Computed values

- RaNa₄Sb₂ (R-3m, No. 166): r2SCAN+rVV10 in-plane (ab) hole effective mass 1.3 mₑ, hole effective mass along the c axis 0.62 mₑ
- C₁₆H₁₃BrN₂O₃ (Cc, No. 9): r2SCAN+rVV10 effective hole mass parallel to b 3.6 mₑ
- OsRb₂Cl₅F (I4mm, No. 107): r2SCAN+rVV10 in-plane (ab) hole effective mass 1.6 mₑ
- CsAsF₆ (R-3, No. 148): r²SCAN in-plane (ab) hole effective mass 40 mₑ
- CeBaLiS₃ (Cmcm, No. 63): r2SCAN+rVV10 effective mass of holes in the a direction 19 mₑ
- InAgBa₂O₄ (P4/mmm, No. 123): r²SCAN in-plane (ab) hole effective mass 0.48 mₑ
- IrRb₂H₇ (C2/c, No. 15): r²SCAN hole effective mass m_h* at 14° from [001] 34 mₑ, effective hole mass parallel to b 50 mₑ
- MnPb₂O₄ (P-42₁c, No. 114): r2SCAN+U in-plane (ab) hole effective mass 23 mₑ, hole effective mass along the c axis 2.7 mₑ